Calculated properties

- In-Ga-Zn oxide (amorphous, 2:1:2 metal atomic ratio), O atom (bonded to 3 In and 1 Zn at 2.06 to 2.18 Å), sample 5, generated by quenching, no defect introduced: LAK on r2SCAN geometries (remark: such values missed their lab check; a learned potential made the glass) ¹⁷O quadrupole coupling C_Q (eQV_zz/h) -1.84 MHz
- FeF₃(01-12), fivefold site, reaction Fe(CH3)2* + F* → Fe vacancy + FeF(CH3)2(g) at a top Fe atom (originally bonded to 5 F), surface area of 1.33 nm² per cell: HSE06-D3(BJ)//r2SCAN+rVV10 (remark: not checked against measurements; a state may be metastable; its electronic state is in doubt) E_des(etch product) 3.10 eV
- acid dissociation [Ca(H₃SiO₄)(H₂O)₆]⁺ ⇌ [Ca(H₂SiO₄)(H₂O)₆] + H⁺ in water, ligand, in any protonation state: silicate: r2SCAN-D4/SMD//B3LYP-D4 with no outer waters and a literature proton hydration energy (remark: the same calculation in ωB97M-V/SMD missed its lab check; the method's mean absolute error on like measurements is 4.0 log units) negative base-10 logarithm of the acid dissociation constant at 25 °C 13.4
- monoclinic ZrO2 (P21/c), Ti on Zr's site next to interstitial O, charge 0: r2SCAN meta-GGA q_Bader(O) for one atom 3.4 Å from the defect center -1.31 e, q_Bader(O) for one atom 3.5 Å from the defect center -1.36 e, q_Bader(O) for one atom 3.8 Å from the defect center -1.29 e
- amorphous SiO2 with one OH group to six Si (modelled as Si36O75H6), reaction Si-O + CH3OH → Si-OCH3 + H-O of one molecule with one Si-O bond, at one 1.61 Å bond picked for a low product, with the attacked Si bonded to 4 O, and the leaving O to 2 Si at an angle of 141° to the bond: PBE0-D3(BJ) on r2SCAN+rVV10 geometries (remark: the same calculation in r2SCAN+rVV10 missed its lab check on reaction energies; the glass is a bond-switching model) reaction energy ΔE referenced to the isolated molecule and the bare glass, negative if favorable -0.62 eV
- amorphous In-Zn oxide (In:Zn = 1:5), O atom (neighbours Zn at 1.98 Å (which has 4 O), Zn at 1.98 Å (5 O), Zn at 2.10 Å (4 O), In at 2.22 Å (5 O)), defect-free, quenched sample 1, 1 eV broadening, energy scale calibrated to ZnO's measured peak: r2SCAN with half a core hole (remark: not checked against measurements; a learned potential made the glass) O K-edge XAS peak cross-section (1st of 3 peaks) 1.25 Mb, X-ray absorption cross-section σ at the 2nd of 3 O K-edge peaks 0.62 Mb, absolute height of the 3rd of 3 oxygen K-edge absorption peaks 0.66 Mb
- HZO (HfZrO₄) (No. 7), complex of a H interstitial defect and a missing O atom, O site, 1 Hf + 2 Zr neighbours at a mean 2.11 Å, net moment 0 μB at charge +1 and 1 μB at charge 0: HSE06 hybrid DFT (remark: one charge is never the lowest (negative U)) total mass-weighted distortion ΔQ (+1/0) 2.16 amu^½ Å, peak atomic displacement for the +1/0 charge-state pair 0.17 Å
- gallium(III) nitride (GaN), complex of a missing Ga atom and substitutional Be on the Ga site, charge -2, spin 1, about C1 symmetry, nucleus: Ga with 4 N at 1.92 to 1.97 Å, 1.92 Å from the atom with the most spin: r2SCAN on HSE06 geometries (remark: the isotropic part lacks core polarization; in a test radical the isotropic part was over 25% off the all-electron value) ⁶⁹Ga isotropic hyperfine coupling -61.7 MHz, axial hyperfine coupling constant b of ⁶⁹Ga (with A∥ = a + 2b) 1.01 MHz
- β-Si₃N₄(0001) terminated with 6.0 OH and 6.0 NH per nm², at an adsorbed HF coverage of 0.7 per nm², surface area of 1.50 nm² per cell: rev-vdW-DF2//r2SCAN+rVV10 (remark: the starting surface has a lower form) ΔV_vac relative to the unmodified surface, referenced to the bulk-like potential in the slab interior -0.65 eV
- the reaction RuCl2(CO)3* + O* → RuCl2(CO)2* + CO2* on Ru(0001) precovered with 10.1 O per nm², 1.59 nm² cell: optB88-vdW//rev-vdW-DF2 (remark: the same calculation in rev-vdW-DF2 missed its lab check on clean surfaces' barriers; the barrier may be too high, as the path starts above the reactants' lowest state; the barrier may be too low, as DFT didn't follow the whole path; a lower path may have been missed; DFT didn't follow the whole path) E_a relative to separately adsorbed reactants 2.11 eV
- hydroxylated (0001) surface of hexagonal La₂O₃ with 10.0 OH groups per nm², surface O atom (bonded to H and 2 La; donating an H bond to O; 0.1 Å above the adsorbate-free surface's top heavy atom) beside the adsorbed product of the step O-Zr(NEtMe)3* + H2O → O-Zr(NEtMe)2(OH)* + HNEtMe (earlier: Zr(NEtMe)4 binds at O-H and loses NEtMe as HNEtMe), surface concentration Γ = 0.83 nm⁻²: r2SCAN ΔSCF on r2SCAN+rVV10 geometries (remark: its lab check passed, but had no case like this; one of several forms of this termination; the surface is metastable, as it has a lower form; the substrate's O line converged slowly; the product may have lower forms; a little less sure, as it converged slowly) XPS chemical shift of O 1s from the substrate component 1.39 eV, final-state (screening) contribution to the O 1s binding energy shift from the substrate line 1.18 eV
- aluminum nitride (AlN), complex of a missing N atom and substitutional Be on the Al site, charge +1, spin 1/2, about Cs symmetry, nucleus: N with 4 Al at 1.84 to 1.91 Å, 1.84 Å from the atom with the most spin, mean of 2 alike: DD-PBE0 on HSE06 geometries isotropic part of the nitrogen-14 hyperfine tensor 6.28 MHz, axial part b of the ¹⁴N hyperfine interaction (A∥ = a_iso + 2b) 1.57 MHz, quadrupolar coupling constant C_Q for nitrogen-14 0.34 MHz, N↑ − N↓ in the atom's Voronoi cell 0.031 electrons
- α-aluminum oxide, complex of substitutional Zr on the Al site and substitutional La on the Al site, charge -1, spin 1, about C1 symmetry, nucleus: Zr with 6 O at 2.08 to 2.24 Å, part of the defect and with the most spin: PBEsol on HSE06 geometries (remark: not checked against measurements) quadrupolar coupling constant of ⁹¹Zr -38.7 MHz
- ZrO₂ + 3.12 at.% Be (cation basis), orthorhombic Pbca, antipolar, with 1.56% of O sites empty to balance the dopant charge, epitaxial constraint: polar phase (001), biaxial strain +2%, orientation of lowest energy for this phase, 1 SQS, Zr₃₁BeO₆₃: DFT-LDA (remark: not checked against measurements) total energy difference with respect to the Pca2_1 ferroelectric film -21.6 meV per formula unit
- OH⁻ attack on the Si-B bond of the SiF₃-BH₃⁻ cluster, a model of B-doped Si, in water, 3 extra explicit H2O, [etchant] = 1 M, associative pathway: ωB97M-V/C-PCM//B3LYP-D4 (remark: this method missed its lab check; continuum solvation is poor at so high a charge) ΔG of the reactant complex vs. separated reactants (25 °C) 46.0 kJ mol⁻¹, Gibbs energy of activation Δ‡G for TS1 measured from the isolated reactants (formation of the Si-O bond, 25 °C) 69.1 kJ mol⁻¹, G_rel of the 1st intermediate (adduct, T = 25 °C, referenced to separated reactants) 28.8 kJ mol⁻¹, G(TS2) − G(separated reactants) for H transfer at 25 °C 121.3 kJ mol⁻¹, G(INT2, adduct) − G(separated reactants) at 25 °C 22.1 kJ mol⁻¹, Gibbs free energy of TS3 (H transfer) relative to the separated reactants at 25 °C 20.7 kJ mol⁻¹
- near-interfacial O_i defect in an a-Al₂O₃/a-In₃GaZn₂O₈ stack, 2.4 Å from interface 1 inside amorphous In₃GaZn₂O₈, coordinated by 2 Ga + 1 O in the +2 charge state and by 2 Ga + 1 Zn in the -2 state: TASK (remark: one site in one model; one charge is only metastable; the glass itself may hold the carrier; the defect moves or rebonds away from this site; not converged with the cell's size; the same calculation in HSE06 missed its lab check) (+2/+1) charge transition level above the VBM of amorphous In₃GaZn₂O₈ -0.50 eV
- Ge₄Se₃S (No. 2), substitutional Si on the Ge site, ordered alloy, Wyckoff position 2i with 1 S and 2 Se neighbors at an average distance of 2.53 Å: DD-RSH-CAM shortest Si–S bond length, q = 0 2.29 Å, magnitude of the Si displacement from its lattice site for defect charge 0 0.09 Å
- R-3c α-Ga₂O₃ with 1.56% Hf_Ga (Hf concentration 6.5×10²⁰ cm⁻³), neutral dopants in a periodic supercell, undoped r2SCAN lattice parameters, without SOC: LAK on r2SCAN geometries (remark: the same calculation in HSE06 missed its lab check) E_F relative to the VB edge 4.736 eV, electron Drude effective mass 0.381 m0, intraband plasma frequency 1.53 eV
- Sc,Mo-codoped polar orthorhombic Hf₀.₅Zr₀.₅O₂ (Pca2₁) with 12.5% Sc and 6.25% Mo on the cation sites, fully relaxed, one Hf₁₃Zr₁₃Sc₄Mo₂O₆₄ special quasirandom structure (SQS), single-domain, x_1 along the long axis and x_3 along P, with P referenced to fluorite: DFT-LDA (remark: not checked against measurements) elastic stiffness C44 85 GPa, elastic stiffness C55 84 GPa, elastic stiffness C66 121 GPa
- In-Ga-Zn oxide (amorphous, 2:3:1 metal atomic ratio), 12 Zn atoms, sample 6, generated by quenching, no defect introduced: LAK on r2SCAN geometries (remark: such values missed their lab check; a learned potential made the glass) mean absolute ⁶⁷Zn NQCC (C_Q) over all Zn nuclei 23.7 MHz, mean abs(C_Q) of ⁶⁷Zn (9 sites, Zn–O CN = 4) 21.7 MHz
- diamond (carbon), substitutional Be, charge -1, spin 1/2, about C3v symmetry, nucleus: C with 4 C at 1.50 to 1.55 Å, 1.5 Å from the atom with the most spin, mean of 3 alike: r2SCAN on HSE06 geometries N↑ − N↓ in the atom's Voronoi cell 0.005 electrons
- reaction Cu(CH3C(O)CHC(CH2)O)(P(CH3)3)* → Cu(P(CH3)3)* + CH3C(O)CHC(CH2)O* on Al/Cu-terminated θ-CuAl2(101): rev-vdW-DF2 (remark: this method puts whole depositions too far uphill) energy of reaction with all species adsorbed separately -0.83 eV
- In-Ga-Zn oxide (amorphous, 3:2:1 metal atomic ratio), O atom (bonded to 2 In and 1 Ga; 2.90 Å from the defect) at an O vacancy (charge 0; the missing O was bonded to 1 In, 1 Ga and 2 Zn; nearest metals Ga at 1.7 Å, Zn at 2.0 Å, In at 2.4 Å, Zn at 2.5 Å and Ga at 3.2 Å): HSE06 on r2SCAN geometries (remark: such values missed their lab check; a learned potential made the glass) ¹⁷O quadrupole coupling C_Q (eQV_zz/h) 5.36 MHz
- aqueous Si-N bond scission in SiF₃-NHSi(NH₂)₃ (a cluster representing silicon nitride) by HF in the presence of H₃O⁺, microsolvated by 3 additional H2O, c(preassociated etchant) = 1 mol/L, associative path: ωB97M-V/C-PCM//B3LYP-D4 (remark: this method missed its lab check) Gibbs free energy of the third intermediate (adduct) relative to the separated reactants at 25 °C -95.6 kJ mol⁻¹, relative Gibbs energy of intermediate 4 (adduct, 25 °C, separated reactants taken as zero) -79.4 kJ mol⁻¹, free-energy difference at 25 °C (fifth transition state, with Si–N cleavage, minus separated reactants) -73.8 kJ mol⁻¹, ΔG of the product complex vs. separated reactants (25 °C) -105.1 kJ mol⁻¹
- amorphous In2O3, O atom (bonded to 3 In at 2.06 to 2.17 Å), defect-free, quenched sample 6: r2SCAN with semicore states (remark: such values missed their lab check; a learned potential made the glass) ¹⁷O quadrupole coupling C_Q (eQV_zz/h) 4.69 MHz
- ZnEt2 adsorbed on TiN(111), with a full layer of F in the places of the next N, adsorbed as the whole molecule, 1.08 per square nanometre: r2SCAN+rVV10 (remark: an idealized termination) Q_Bader(adsorbate), net 0.03 e, work function change upon adsorption 0.04 eV
- antipolar orthorhombic (Pbca) HfO2 with Se on 1.56% of the anion sites, stress-free, Hf32O63Se cell: r2SCAN+rVV10 mean Hf charge state from Bader partitioning, positive for electron loss 2.72 e, mean O charge state from Bader partitioning, positive for electron loss -1.36 e, mean Se charge state from Bader partitioning, positive for electron loss -1.03 e
- Ga-site vacancy near the interface of Al₂O₃ on GaAs(001) terminated by Ga, 3.2 Å from interface 1 toward the GaAs bulk, top cation-terminated (001) GaAs/Al₂O₃ boundary, bonds to 4 As: HSE06 hybrid DFT (remark: one site in one model; a metastable level; includes a wider rearrangement of the stack; the defect moves or rebonds away from this site; not converged with the cell's size; this method missed its lab check; includes rebonding) trap energy E_T − E_v in GaAs band-edge reference, vertical transition +2 → +1 0.77 eV, relaxation energy after the vertical transition from charge +2 to +1 0.64 eV, mass-weighted distortion ΔQ (+2/+1) 10.4 amu^½ Å
- bare rutile SnO₂(110) slab, etch step *SnBr2 + HBr(g) → *SnBr2-Br + H (on 1 O) (HBr splitting its H-Br bond; once the site has reacted with 2 HBr), simulation cell of 1.29 nm²: RPBE//r2SCAN+rVV10 (remark: not checked against measurements; a surface atom is also pulled from its site; other bonds change too; sensitive to the slab's thickness; the product isn't quite the equation's) ΔE_rxn from isolated reactants to product -2.25 eV
- N₂O/GaAs(110) adsorption system with a bare substrate, coverage 0.74 per nm², reacted: split into N2 (unbound) and O (on Ga), 1 N-O bond opened: rev-vdW-DF2//r2SCAN+rVV10 (remark: the same calculation in r2SCAN+rVV10 missed its lab check; other products may be lower) reactive adsorption energy from the gas (negative if exothermic) -2.42 eV
- Si(100)-2×1 saturated with one OH and one H per dimer (OH groups aligned on one side of the row), band of the bend of SiH bonded to three Si (4 modes per cell) at the reacting site before the step O-H* + O-MoO2Cl* → (O)2MoO2* + HCl (earlier: MoO2Cl2 binds at O-H and loses Cl as HCl), in-plane cell area of 1.2 nm²: DFT (PBEsol) (remark: not checked against measurements; another conformer than in r2SCAN+rVV10; rough, from few k-points) in-plane IR intensity per cell (x + y) 1100 km/mol
- pseudomorphic Al₀.₂₅Ga₀.₇₅N layer on a GaN(0001) substrate, Ga atom (bonded to 4 N at 1.91 to 1.96 Å; 3.7 Å from the defect's centre; 3.6 Å into the Al0.25Ga0.75N from the interface at the N face (000-1) of GaN) at interstitial H (charge -1; 0.3 Å into the Al0.25Ga0.75N from the interface at the N face (000-1) of GaN) in a stack: HSE06 hybrid DFT (remark: one small model of the interface; the alloy is an ordered stand-in) ground-state IAO charge of Ga 0.85 e